Computed values

Calculations on a surface Ir atom (bonded to 9 Ir, and to C of the adsorbate; 0.2 Å above the adsorbate-free surface's top heavy atom; one of 2 alike) beside reacted W(CO)6 (split into C4O4W (on Ir) and 2 × CO (on Ir)) on bare (111)-oriented iridium surface (surface coverage 0.98 nm⁻²) with r2SCAN+rVV10 (remark: other products may be lower) yield a min. Ir-Ir bond distance of 2.70 Å, a largest bonded Ir–Ir distance of 2.85 Å and a bond length between surface Ir and adsorbate C of 1.83 Å.